Within rev-vdW-DF2//r2SCAN+rVV10, the etch step (*O)SiF3 + HF(g) + NH3(g) → *OH + NH3(g) + SiF4(g) (HF breaking the last Si-O back bond, with NH3 as the proton's relay; once the site has reacted with 1 HF) on amorphous SiO2 with 4.1 OH per nm² (at a site where one Si atom starts bonded to F at 1.56, F at 1.57, F at 1.57, O at 1.59 Å, 1.45 nm² cell) (remark: r2SCAN+rVV10 missed its lab check on barriers; a barrierless path may exist; a higher saddle may lie on the way; one patch of a glass that a learned potential made; one site of one small amorphous model; the saddle covers only a later part of the step; the surface is metastable, as it has a lower form) is found to have a forward activation barrier starting from the adsorbed reactant of 0.60 eV and a transition-state energy relative to the separated reactants of -1.04 eV.

One H2 molecule in a-MgAl2O4 (at one cell's bottleneck, in a ring of 3 Al, 1 Mg and 4 O atoms, centred 1.68 Å from the nearest atom of the undisturbed glass, closest contact H to Al 1.89 Å) was studied in rev-vdW-DF2 on r2SCAN+rVV10 geometries (remark: not checked against measurements; a learned potential made the glass), where its permeation energy barrier ΔE_perm (top of the easiest pathway through the glass, with the free gas as zero) equals 2.06 eV and its Ea for diffusion (highest transition state on the easiest route through the glass vs. the most stable site) equals 1.71 eV.